Calculated properties

Crystal & Symmetry & Method & Remark & Result & observed \\
\hline
Mo$_{2}$N$_{5}$Y & P2$_{1}$/c, monoclinic & r2SCAN & - & density 5.16 g/cm³; energy above competing phases 140 meV/atom; cohesive energy 5.64 eV/atom & - \\
CoCuF$_{7}$Sc & P1, triclinic & r2SCAN+U & - & energy of formation -3.0 eV per atom & - \\
O$_{7}$TiW$_{2}$ & Cmmm, orthorhombic & r2SCAN+U+rVV10 & the magnetic order is undecided & largest atomic moment 0.65 μB; magnetisation 0.00 T; size of the spin polarisation at Fermi level 0.00 %; lead of parallel spins over the best other order -1 meV per magnetic atom & - \\
RuSc$_{2}$Zr & P4/mmm, tetragonal & r2SCAN & - & energy of formation -0.3 eV per atom & - \\
MgO & - & r2SCAN+rVV10 & - & density 3.62 g/cm³; cohesive energy 5.36 eV/atom & density 3.58 g/cm³ (periclase, 298 K), cohesive energy 1000 kJ/mol (not a direct heat of vaporisation) \\
Cu$_{7}$Fe$_{10}$O$_{24}$Tc & C2/m, monoclinic & r2SCAN & - & volume 11 Å³ per atom & - \\
Fe$_{8}$HN & P4/mmm, tetragonal & r2SCAN & - & largest atomic moment 2.60 μB; magnetisation 2.39 T; size of the spin polarisation at Fermi level 8 %; lead of parallel spins over the best other order 115 meV per magnetic atom & - \\
Pt$_{3}$W & Pm-3m, cubic & r2SCAN & - & centre of the filled Pt d states -4.39 eV & - \\